## tetragonal Ho2NiIn (No. 123)
r2SCAN results
elastic shear modulus: 34 GPa
elastic modulus: 89 GPa

## rhombohedral Ca3EuO4 (No. 166)
r²SCAN+rVV10 results
elastic shear modulus: 79 GPa
elastic modulus: 193 GPa

## hexagonal Ti6BAs2 (No. 189)
r2SCAN results
elastic shear modulus: 105 GPa
elastic modulus: 257 GPa

## TiNb2C2 (R-3m)
r2SCAN results
elastic shear modulus: 141 GPa
elastic modulus: 353 GPa

## HgCd2O3 (Immm)
r2SCAN results
elastic shear modulus: 34 GPa
elastic modulus: 94 GPa

## orthorhombic LaNiB3O7 (No. 67)
r²SCAN+U results
elastic shear modulus: 123 GPa
elastic modulus: 308 GPa

## Zr2Zn2In (P4/mbm)
r2SCAN results
elastic shear modulus: 51 GPa
elastic modulus: 133 GPa

## tetragonal Zr2SiAsSe2 (No. 115)
r2SCAN results
elastic shear modulus: 35 GPa
elastic modulus: 84 GPa

## orthorhombic YTh4 (No. 71)
r2SCAN results
elastic shear modulus: 34 GPa
elastic modulus: 83 GPa

## rhombohedral PbMg(BO3)2 (No. 148)
r²SCAN+rVV10 results
elastic shear modulus: 77 GPa
elastic modulus: 197 GPa

## orthorhombic Hf4Rh5Ir (No. 65)
r2SCAN results
elastic shear modulus: 45 GPa
elastic modulus: 125 GPa

## trigonal PtTe5 (No. 164)
r²SCAN+rVV10 results
elastic shear modulus: 24 GPa
elastic modulus: 59 GPa